Simulation summary

crystal & space group & case & functional & remark & density of states within about 0.4 eV of the Fermi level [states/eV per atom] \\
\hline
AlGaTi & #109 & neutral $\mathrm{Ti_{Al}}$ (next to 2 Al, 6 Ga and 4 Ti), 24-site supercell & LDA & - & 0.520 \\
W$_3$NbS$_7$Se & #156 & neutral $\mathrm{Vac_{S}}$ (site 5 of 7), 36-site supercell & PBE+D3(BJ) & - & 0.211 \\
CuPdP & #189 & $\mathrm{S_{P}}$ (9-fold site), dopant: S, 16.7% & GGA-PBEsol & - & 0.412 \\
AgYMg & #157 & $\mathrm{Au_{Ag}}$ (9-fold site), site fraction 1/9 & r²SCAN & - & 0.784 \\
NbTi & #65 & neutral $\mathrm{Vac_{Nb}}$, 32-site supercell & GGA-PBE & - & 1.644 \\
TaWCo6 & P-6m2 & - & GGA-PBE & - & 0.903 \\
TaWMo2S8 & P-6m2 & neutral S-on-Mo antisite, 36-atom cell & LDA & - & 0.285 \\
Al$_4$CuRu & #97 & $\mathrm{Cd_{Al}}$, dopant: Cd, 25% & LDA & doubtful: the cells may differ in a second way, such as a distortion that only some of them made, so their differences needn't come from the stated change & 0.420 \\
TiMoS3Se & P3m1 & Cl substituting for S (site 3 of 3), 1 in 12 & LDA & doubtful & 0.328 \\
bcc indium metal & - & $\mathrm{Cd_{In}}$, site fraction 1/32 & BLYP & doubtful & 0.525 \\
PtMgO$_2$ & #166 & $\mathrm{Al_{Pt}}$, site fraction 1/7 & GGA-PBE & - & 0.658 \\
Pt$_7$Li & #225 & - & LDA & - & 1.028 \\